rev-vdW-DF2 run on Br6InNa2Sb in R3 finished: hole conductivity effective mass (directional harmonic mean) = 0.595 m0
r2SCAN+rVV10 run on Cl4I4PbSn3 in P1 (remark: doubtful) finished: hole conductivity effective mass (directional harmonic mean) = 1.922 m0
DFT (LDA) run on Mg5S4Se in I4/mmm finished: hole conductivity effective mass (directional harmonic mean) = 0.457 m0
r2SCAN+rVV10 run on Bi4Al3GaO12 in P-1 finished: hole conductivity effective mass (directional harmonic mean) = 1.725 m0